Task: estimate the DFT (PBEsol) result for Cr3AlC2 MAX phase (P63/mmc).
Answer: net magnetization 0.20 μ_B/atom

Q: What does r2SCAN+U give for bridgmanite (MgSiO3) (Pnma)?
A: The net magnetization is 0.00 μ_B/atom.

Q: What does r2SCAN+U give for CrVW$_{2}$O$_{8}$ (C2/m)?
A: The net magnetization is 0.58 μ_B/atom.

Q: What does DFT (r2SCAN) give for Sr$_{2}$NiWO$_{6}$ (P2$_{1}$/c)?
A: The net magnetization is 0.00 μ_B/atom.

Q: What does DFT (r2SCAN) give for Fe$_{6}$CoAl (P4/mmm)?
A: The net magnetization is 2.18 μ_B/atom.

Task: estimate the r2SCAN+U result for HfVO$_{4}$ (C2/m) (remark: the magnetic order is undecided).
Answer: net magnetization 0.17 μ_B/atom

Q: What does DFT (r2SCAN) give for chalcopyrite-type ZnGeP$_{2}$?
A: The net magnetization is 0.00 μ_B/atom.

Q: What does DFT (r2SCAN) give for V$_{3}$GaC$_{2}$ (P6$_{3}$/mmc)?
A: The net magnetization is 0.00 μ_B/atom.